At the ωB97M-V/C-PCM//B3LYP-D4 level, the aqueous cleavage of the Al-N bond of Al(NH2)2(NH3)-NHAl(NH2)2(NH3) (a cluster model of AlN) by F⁻ (3 further explicit waters, etchant at 1 mol/L, an alternative to the lowest path found, a path on which the metal first binds the new group) (remark: this method missed its lab check; the metal has fewer neighbors than in many solids, so may react far more easily than its film; the metal may hold too few waters; ωB97M-V's barriers on metals are below measured ones; forms with a further bridge, which can be much lower, were left out) shows a Gibbs free energy barrier at 25 °C (largest rise from the reactants or any preceding minimum) of 70.1 kJ/mol.
At the RPBE//rev-vdW-DF2 level, the reaction CH3OH* → CH2OH* + H* on Rh(111) precovered with 11.9 O per nm² (1.01 nm² cell) (remark: the barrier may be too high, as the path starts above the reactants' lowest state) shows an activation barrier relative to the adsorbed reactant of 1.22 eV and an ETS(covered) − ETS(clean), both relative to the gas phase of 0.24 eV.
At the RPBE on rescaled PBEsol geometries level, an isolated [100] wire in vacuum, 1 nm in diameter, of cobalt (Co) [Fm-3m] (26 atoms per repeat, 300 K, current along the wire) (remark: not checked against measurements; a lower magnetic state may have been missed) shows a G_ball (ΔEF = -0.2 eV) of 13.2 G₀, a G_ball (ΔEF = -0.1 eV) of 13.1 G₀, a G_ball (ΔEF = +0.1 eV) of 12.0 G₀ and a G_ball (ΔEF = +0.2 eV) of 11.2 G₀.
At the r2SCAN with HSE06 band edges level, O on Se's site in MgZn7Se8 [F-43m] (an ordered alloy, on the 16e site with 3 Zn + 1 Mg neighbours at a mean 2.47 Å) shows a sole stable charge state of 0.00 e.
At the DD-PBE0 on HSE06 geometries level, the Ge(Si)–Cu(i) center in alpha-quartz silicon dioxide (charge 0, spin 1/2, about C1 symmetry, nucleus: Ge with 4 O at 1.76 to 2.09 Å and 1 Cu at 2.33 Å, part of the defect, 2.33 Å from the atom with the most spin) (remark: this charge is never the stable one; the isotropic part lacks core polarization) shows an isotropic hyperfine coupling A_iso of the ⁷³Ge nucleus of -469 MHz and a uniaxial part (A∥ − A_iso)/2 of the Ge-73 hyperfine tensor of -11.9 MHz.
According to PBEsol ΔSCF on r2SCAN+rVV10 geometries, a surface Hf atom (bonded to 4 O and 2 F, and to F of the adsorbate; 0.8 Å below the adsorbate-free surface's top heavy atom) beside reacted NF3 (split into NO (with O from the slab, with no bond to the surface) and 3 × F (on Hf)) on fluorinated monoclinic HfO2(001), with 7.6 bridging F per nm² (coverage 0.95 per nm²) (remark: its lab check passed, but had no case like this; one of several forms of this termination; the surface is metastable, as it has a lower form; its calibration, in a metal, may not carry over; other products may be lower; less sure for a transition metal in a compound) has a Hf 4f7/2 binding energy (referenced to the vacuum level of the adsorbate-free surface, calibrated to one measured line) of 22.19 eV.
According to optB88-vdW on rev-vdW-DF2 geometries, an ordered monolayer of the sulfonic acid C18H38O3S (R-SO3H → RSO3* + ½ H2, R = octadecyl) on bare Au(111) (3.92 molecules per nm², 2 per cell) (remark: this kind of calculation missed its lab check; such changes were mostly too negative; noisy by about 0.05 eV; without the herringbone reconstruction) has a work function difference (coated minus uncoated) of -0.07 eV.
According to HSE06, a Rh(Al) center in corundum (aluminum oxide) (charge +2, spin 1, about C1 symmetry, nucleus: Rh with 6 O at 1.84 to 1.98 Å, part of the defect and with the most spin) (remark: transition-metal guests' couplings missed their lab check; the orbital term is left out, and may be large) has an isotropic hyperfine constant a_iso of rhodium-103 of 37.2 MHz and an anisotropic ¹⁰³Rh hyperfine constant b (A∥ = a + 2b) of -10.8 MHz.
According to rev-vdW-DF2, the reaction Zr(MeCp)2* → Zr(cyclo[C(CH3)CHCCHCH])(MeCp)* + H* on Al-terminated D023-ZrAl3(110) (remark: this method missed its lab check; the barrier may be too low, as DFT didn't follow the whole path) has an activation barrier relative to the adsorbed reactant of 0.71 eV.
According to optB88-vdW on rev-vdW-DF2 geometries, an ordered monolayer of the thiol C7H8S (R-SH → RS* + ½ H2, R = benzyl) on bare NiAl(110) (4.33 molecules per nm², 2 per cell) (remark: not checked against measurements; noisy by about 0.05 eV) has a bare-surface work function Φ0 of 4.88 eV.
At the r²SCAN level, the polar Pca2₁ phase of Hf0.5Zr0.5O2 with 6.25 cat.% Lu and compensating vacancies on 1.56% of O sites (clamped to the polar phase's (111) plane at +2% biaxial strain, in its own lowest orientation, one quasi-random Hf15Zr15Lu2O63 cell) (remark: not checked against measurements) shows a calculated bandgap (counting any defect levels) of 3.92 eV.
According to optB88-vdW//rev-vdW-DF2, AlH3(N(CH3)3) adsorbed on Mo(110) precovered with 2.3 acac per nm² (1.75 nm² cell, acac: acetylacetonate) (remark: the same calculation in rev-vdW-DF2 missed its lab check on clean surfaces; it may split as it lands; an adsorbed state may be short-lived; the layer has a lower arrangement that the search missed; the clean surface's cell may differ in width) has an adsorption energy relative to that on the clean surface (positive = destabilized) of 0.73 eV.
At the LAK ΔSCF on r2SCAN geometries level, a Ga atom (neighbours O at 1.82, 1.84 and 1.86 Å; H at 1.68 Å; nearest metal Zn at 2.77 Å; 1.68 Å from the defect) at an O vacancy with one H 4.0 Å away (charge -1; as H on metal; the missing O was bonded to 1 Ga and 2 Zn; the metals nearest to the vacant site are Zn at 1.4 Å, Zn at 1.7 Å, Ga at 2.1 Å, Ga at 3.1 Å and Zn at 3.2 Å) in amorphous gallium zinc oxide with an atomic Ga:Zn ratio of 1:2 (remark: not checked against measurements; a learned potential made the glass; metals trap two of the electrons, and in HSE06 such forms are almost never as stable as charge +1; without the cell's charged background, about 0.2 eV higher per unit of positive charge) shows a ΔBE(Ga 2p) relative to the Ga mean in the defect-free film of 0.08 eV.
At the r2SCAN-D4/SMD//B3LYP-D4 with no outer waters and a literature proton hydration energy level, the aqueous half-reaction [Cu(NH3)(H2O)5]³⁺ + e⁻ ⇌ [Cu(NH3)(H2O)4]²⁺ + H2O (remark: the same calculation in ωB97M-V/SMD missed its lab check; the method's mean absolute error on like measurements is 0.26 V) shows a standard redox potential (vs. SHE) of 2.47 V.
At the PBEsol level, the Cl(S)–O(S) center in 2H-molybdenum disulphide (2H polytype, at the measured lattice, charge 0, Cs symmetry, local vibrational mode: the highest of 3, mainly a stretch of Mo-O) shows a vibrational frequency in the harmonic approximation of 510 cm-1.
At the DD-PBE0 level, interstitial H in amorphous In-Ga-Sn-Zn oxide (In:Ga:Sn:Zn = 2:1:1:2) (145-atom sample no. 1, Fermi level at the conduction band minimum, against ½H2) (remark: a learned potential made the glass; not checked against measurements) shows a formation energy of the most favorable site in the +1 charge state of -0.81 eV, a formation energy of the charge -1 defect at its most stable site, with only hydrides counted in the -1 state of 0.94 eV and a defect formation energy at the lowest-energy site (q = -1, OH beside two trapped electrons) of 0.28 eV.
At the HSE06 on r2SCAN+rVV10 geometries level, non-polar orthorhombic (Pbcn) HfO2 with La on 12.5% of the cation sites and compensating vacancies on 3.12% of the O sites, with the dopants filling adjacent cation planes in turn, normal to the polar phase's b axis (stress-free, Hf28La4O62 cell) (remark: not checked against measurements) shows an energy relative to the polar o-phase (Pca2_1) of 20.5 meV per formula unit.
At the PBEsol ΔSCF on r2SCAN+rVV10 geometries level, a Cl atom (in Cl3Ti; bonded to Ti; one of 2 alike) of the adsorbed product of the step O-H* + TiCl4 → O-TiCl3* + HCl on hydroxylated rutile SnO2(110) with 4.7 terminal and 4.7 bridging OH per nm² (coverage 0.78 per nm²) (remark: its lab check passed, but had no case like this; the product may have lower forms) shows a Cl 2p3/2 binding energy (referenced to the vacuum level of the adsorbate-free surface, calibrated to one measured line) of 203.20 eV.
At the rev-vdW-DF2 level, a 3-atom W cluster on bare Ge(100), with buckled dimers (p(2×2)) (lowest form found, including any reaction with the surface) (remark: the same calculation in r2SCAN+rVV10 missed its lab check; may include a change of the surface itself; an atom lies within the surface; it reacts with the surface, and a lower structure may well be missing) shows a binding energy per atom relative to isolated adatoms (positive = bound) of 0.07 eV.
At the HSE06-D3(BJ)//r2SCAN+rVV10 level, the ligand transfer F* + SiCl2(CH3)2 → Cl* + SiFCl(CH3)2, which hands Cl to a top Ga atom (originally bonded to 3 F and 2 O) on fluorine-passivated β-Ga2O3(010) with 11.6 fluorine atoms per nm² (1.37 nm² cell) (remark: not checked against measurements; the ligand ends on another atom; the surface is metastable, as it has a lower form) shows a ΔE (separated reactants → separated products) of -0.82 eV and an E_des(product) of 0.38 eV.
According to PBEsol, Y,H-codoped polar orthorhombic Hf0.5Zr0.5O2 (Pca2₁) with Y on 6.25% of cation sites and H on 3.12% of anion sites (stress-free, one quasi-random Hf15Zr15Y2O62H2 cell, uniform polarization reversal through the tetragonal structure) (remark: not checked against measurements) has a polarization switching barrier of 54.1 meV per formula unit, a total energy change on polarization reversal with the dopant configuration frozen of 18.2 meV per formula unit and a half the switched polarization along c of 50.3 μC/cm².
At the PBEsol ΔSCF on r2SCAN+rVV10 geometries level, a C atom (in C5H16NSi, which has no bond to the surface; bonded to 3 H and Si; one of 3 alike) of reacted SiMe3(NMe2) (turned into C5H16NSi (with H from the slab, with no bond to the surface)) on OH-terminated amorphous Ta2O5 (4.7 OH nm⁻²) (coverage 0.79 per nm²) (remark: its lab check passed, but had no case like this; one small patch, and a learned potential made the glass; the surface is metastable, as it has a lower form; other products may be lower) shows a C 1s binding energy (referenced to the vacuum level of the adsorbate-free surface, calibrated to one measured line) of 289.77 eV.
At the HSE06 level, As on Si's site next to Te on Si's site in diamond cubic Si [Fd-3m] (in its lowest form at each charge) shows a lowest of the three principal elastic dipole components, charge +1, Fermi level pinned to the VBM (positive = lattice dilation) of 6.7 eV, an intermediate principal value of the force dipole tensor (elastic dipole, positive for dilation of the crystal) in the +1 charge state, EF at the valence band top of 6.7 eV and a largest elastic dipole eigenvalue at charge +1, Fermi energy at the valence-band maximum (positive if the lattice expands) of 14.2 eV.
At the r²SCAN level, N on O's site near the interface of amorphous HfO2 on amorphous InGaZn4O7 (2.8 Å into the amorphous HfO2 from interface 2, at a site bonded to 3 Hf + 1 Zn) (remark: one site in one model; a metastable level in HSE06; not converged with the cell's size; the same calculation in HSE06 missed its lab check) shows a thermodynamic transition level ε(0/-1) relative to the valence band maximum of amorphous InGaZn4O7 of 0.97 eV.
At the r²SCAN level, interstitial O near the interface of monoclinic ZrO2(001) on amorphous SiO2 (3.6 Å into the monoclinic ZrO2 from interface 1, bonded to 1 O + 3 Zr at charge +2, bonded to 3 Zr at charge -2, Fermi level at the VBM of monoclinic ZrO2, against O2 molecules) (remark: one site in one model; the defect moves or rebonds away from this site; not checked against measurements) shows a defect formation energy E_f for q = 0 of 1.32 eV.
According to optB88-vdW//rev-vdW-DF2, SiClN(C(CH3)(NCH(CH3)2))(CH(CH3)2)(a) → SiN(C(CH3)(NCH(CH3)2))(CH(CH3)2)(a) + Cl(a) over NiSi(010) (Ni/Si-terminated, axes b < a < c) (remark: the same calculation in rev-vdW-DF2 missed its lab check) has an activation barrier relative to the adsorbed reactant of 0.58 eV.
At the r2SCAN on HSE06 geometries level, the Zr(Al)–Zr(Al) center in w-aluminum nitride (charge +1, spin 1/2, about Cs symmetry, nucleus: Al with 4 N at 1.88 to 1.89 Å, 3.19 Å from the atom with the most spin, mean of 2 alike) (remark: the isotropic part lacks core polarization) shows an isotropic component of the aluminum-27 hyperfine interaction of 12.0 MHz and a ²⁷Al anisotropic hyperfine constant b (A∥ = a + 2b) of 0.70 MHz.
At the HSE06 ΔSCF on r2SCAN geometries level, the Sc(Si)–C(i) center in 4H-silicon carbide (4H polytype, charge -1, on the Si site with 4 C at 1.88 to 1.89 Å and the C site with 4 Si at 1.89 Å, atom: C with 3 Si at 1.80 to 1.81 Å and 1 Sc at 2.14 Å, 2.1 Å from the defect) (remark: such values missed their lab check) shows a C 1s core-level shift relative to the same site in the perfect crystal of -1.80 eV and a C 1s core-level binding energy shift relative to the average over C sites in the perfect crystal of -1.82 eV.
According to B2GP-PLYP-D3(BJ)//ωB97X-D3(BJ), the gas-phase dissociation Cu(thd)2 → Cu(thd) + thd (thd: 2,2,6,6-tetramethyl-3,5-heptanedionato) (remark: not checked against measurements) has a BDE(0 K) of 2.84 eV.
According to r2SCAN on r2SCAN+rVV10 geometries, an N atom (bonded to N, and to Ta of the surface) of intact adsorbed N2 on distorted, bare (100) slab of cubic TaN (coverage 0.65 per nm²) (remark: the thin slab distorts; the surface is metastable, as it has a lower form) has a ground-state q_Bader(N) of -0.29 e, a QTAIM charge of N in the presence of the core hole, including the hole's charge of -0.77 e and a ΔN_Bader of the adsorbate (core-hole state minus ground state, overestimates charge transfer) of 1.07.
According to HSE06 on r2SCAN+rVV10 geometries, the polar Pca2₁ phase of ZrO2 with 3.12 cat.% Be and compensating vacancies on 1.56% of O sites ((001) film at +2% biaxial strain, one quasi-random Zr31BeO63 cell, uniform polarization reversal with the polar and spacer layers swapping roles) has a calculated bandgap (at the transition state) of 5.41 eV.
At the r2SCAN+rVV10//rev-vdW-DF2 level, SiHI2(ads) on (Co,Si)-terminated CoSi(100) (Si precoverage = 13.7 atoms/nm²) (1.17 nm² cell) (remark: the same calculation in rev-vdW-DF2 missed its lab check on clean surfaces; the slab's lower magnetic state isn't used) shows a ΔEf (vs. HI(g), SiH4(g), H2(g)) of -2.56 eV and an adsorption energy relative to that on the clean surface (positive = destabilized) of 1.57 eV.